{"formula": "clean C54-TiSi2(001) surface", "case": "reaction MoO2Cl2 → MoO2Cl* + Cl* at a full inhibitor layer of bis(dimethylamino)dimethylsilane (bound by SiMe2(NMe2)2 → SiC4H12N* + C2H6N*; 1.3 per nm²), 1.57 nm² cell, gas at 10 Pa", "xc": "transition-state theory on rev-vdW-DF2//r²SCAN+rVV10", "remark": "not checked against measurements; an upper limit; the slab has a lower form; with estimated vibrations", "log10 of the net rate per site in s⁻¹ at 250 °C, ignoring competing reactions": 4.2, "log10 of the net rate per site in s⁻¹ at 400 °C, ignoring competing reactions": 4.2, "log10 of the net rate per site in s⁻¹ at 550 °C, ignoring competing reactions": 4.1}
{"formula": "a-HfO2 with a surface OH coverage of 6.7 per nm²", "case": "reaction HfCl4 → HfCl3* + Cl* at a full inhibitor layer of methanethiol (bound by MeSH + OH* → CH3S* + H2O; 3.3 per nm²), less one molecule per cell,, 1.19 nm² cell, gas at 10 Pa", "xc": "transition-state theory on r²SCAN+rVV10", "remark": "not checked against measurements; one patch of a glass that a learned potential made; the product can fall back, so it assumes a further step that takes 1 s; with estimated vibrations", "log10 of the net rate per site in s⁻¹ at 150 °C, ignoring competing reactions": -0.9, "log10 of the net rate per site in s⁻¹ at 250 °C, ignoring competing reactions": -0.7, "log10 of the net rate per site in s⁻¹ at 350 °C, ignoring competing reactions": -1.4}
{"formula": "bare Cu(110)", "case": "reaction Hf(NMe2)4 → C8H23HfN4* + H* (by C-H scission; Hf(NMe2)4 = tetrakis(dimethylamido)hafnium) at a full inhibitor layer of aniline (bound by aniline → C6H6N* + ½ H2; 3.7 per nm²), 1.08 nm² cell", "xc": "r²SCAN+rVV10", "remark": "not checked against measurements", "transition-state energy referenced to the reactants at infinite separation [eV]": 0.39, "activation energy from the adsorbed state [eV]": 1.18, "reaction energy to the adsorbed products, relative to the separated reactants [eV]": 0.02}
{"formula": "clean Ru(10-10)", "case": "MoO2Cl2 adsorbed on a full inhibitor layer of aniline (bound by aniline → C6H6N* + ½ H2; 3.3 per nm²), less one molecule per cell,, 0.92 nm² cell", "xc": "transition-state theory on optB88-vdW//r²SCAN+rVV10", "remark": "not checked against measurements; its electronic state is in doubt; r2SCAN+rVV10's magnetism here may be an artefact; with estimated vibrations", "Arrhenius activation energy of molecular desorption at 400 °C [eV]": 2.06, "log10 k_des (k_des in s⁻¹) for desorption of the intact molecule at 250 °C": -2.6, "log10 k_des (k_des in s⁻¹) for desorption of the intact molecule at 400 °C": 1.9, "log10 k_des (k_des in s⁻¹) for desorption of the intact molecule at 550 °C": 4.7}
{"formula": "clean TiN(100) surface", "case": "inhibitor layer of p-toluidine (bound by toluidine → C7H8N* + ½ H2), 1.78 nm² cell", "xc": "rev-vdW-DF2//r²SCAN+rVV10", "remark": "r2SCAN+rVV10 missed its lab check on layers' densities and losses", "ΔE_rxn per added molecule, 0 → 0.6 nm⁻² [eV]": -1.08}
{"formula": "clean W(110)", "case": "reaction [C4H7O]* + Mo(cht)(CO)3 → [C4H7O]Mo(cht)(CO)2* + CO (Mo(cht)(CO)3 = tricarbonyl(cycloheptatriene)molybdenum) at a full inhibitor layer of butanal (bound by butanal → C4H7O* + ½ H2; 4.0 per nm²), less one molecule per cell,, 1.48 nm² cell", "xc": "rev-vdW-DF2//r²SCAN+rVV10", "remark": "not checked against measurements; a spectator ligand has slipped on or left its metal; an unconfirmed saddle", "transition-state energy referenced to the reactants at infinite separation [eV]": -0.59, "activation energy from the adsorbed state [eV]": 1.95}
{"formula": "a-SiO2 with a surface OH coverage of 4.1 per nm²", "case": "bis(N,N'-diisopropylacetamidinato)cobalt adsorbed on a full inhibitor layer of (dimethylamino)trimethylsilane (bound by SiMe3(NMe2) + H* → SiC3H9* + C2H7N; 2.8 per nm²), less one molecule per cell,, 1.45 nm² cell", "xc": "ωB97M-V//r²SCAN+rVV10", "remark": "not checked against measurements; one patch of a glass that a learned potential made; the slab has a lower form", "molecular adsorption energy (negative if bound) [eV]": -0.93}
{"formula": "amorphous Al2O3 with 7.2 OH per nm²", "case": "trimethylindium adsorbed on a full inhibitor layer of (dimethylamino)trimethylsilane (bound by SiMe3(NMe2) + H* → SiC3H9* + C2H7N; 2.7 per nm²), 1.11 nm² cell", "xc": "transition-state theory on HSE06-D3(BJ)//r²SCAN+rVV10", "remark": "not checked against measurements; one patch of a glass that a learned potential made; the slab has a lower form; with estimated vibrations", "Arrhenius activation energy of molecular desorption at 250 °C [eV]": 0.65, "log10 k_des (k_des in s⁻¹) for desorption of the intact molecule at 150 °C": 8.5, "log10 k_des (k_des in s⁻¹) for desorption of the intact molecule at 250 °C": 10.0, "log10 k_des (k_des in s⁻¹) for desorption of the intact molecule at 350 °C": 11.0}
{"formula": "Mo(110) with a (2×1) array of threefold-coordinated O adatoms at a coverage of 0.5 ML", "case": "reaction MoO2Cl2 → MoOCl2* + O*, 1.12 nm² cell", "xc": "rev-vdW-DF2//r²SCAN+rVV10", "remark": "not checked against measurements", "reaction energy to the adsorbed products, relative to the separated reactants [eV]": -2.25}
{"formula": "bare c-TaN(100) (distorted)", "case": "reaction aniline → NHPh* + H* (by N-H scission, on the surface's metal atoms), 1.54 nm² cell", "xc": "optB88-vdW//r²SCAN+rVV10", "remark": "r2SCAN+rVV10 missed its lab check on barriers; a structure isn't fully relaxed; its electronic state is in doubt; the ideal slab's distortion is peculiar to this cell", "activation energy from the adsorbed state [eV]": 1.41, "transition-state energy referenced to the reactants at infinite separation [eV]": -0.74}
{"formula": "(0001) surface of wurtzite CoO bearing 5.7 bridging OH groups per square nanometre, representing cobalt native oxide", "case": "reaction O-H* + Hf(NMe2)4 → O-Hf(NMe2)3* + HNMe2 (Hf(NMe2)4 = tetrakis(dimethylamido)hafnium) at a full inhibitor layer of bis(dimethylamino)dimethylsilane (bound by SiMe2(NMe2)2 + H* → SiC4H12N* + C2H7N; 2.8 per nm²), less one molecule per cell,, 1.40 nm² cell, gas at 10 Pa", "xc": "transition-state theory on optB88-vdW//r²SCAN+rVV10", "remark": "not checked against measurements; from a constrained structure, not a true saddle; this method nearly closes the oxide's gap; with estimated vibrations", "log10 of the net rate per site in s⁻¹ at 150 °C, ignoring competing reactions": -0.5, "log10 of the net rate per site in s⁻¹ at 250 °C, ignoring competing reactions": -1.5, "log10 of the net rate per site in s⁻¹ at 350 °C, ignoring competing reactions": -2.1}
{"formula": "a-Si3N4 slab terminated by NH2 (4.3 nm⁻²) and NH (4.3 nm⁻²)", "case": "(cyclopentadienyl)tris(dimethylamido)hafnium adsorbed on a full inhibitor layer of octylphosphonic acid (bound by OctPO3H2 + NH2* → PC8H18O3* + NH3; 4.3 per nm²), less one molecule per cell,, 1.16 nm² cell, gas at 10 Pa", "xc": "transition-state theory on rev-vdW-DF2//r²SCAN+rVV10", "remark": "not checked against measurements; one patch of a glass that a learned potential made; the reference layer relaxed to a lower form; the slab has a lower form; with estimated vibrations", "log₁₀ of the equilibrium fractional surface coverage of the undissociated molecule at 250 °C, reactions excluded": -10.1}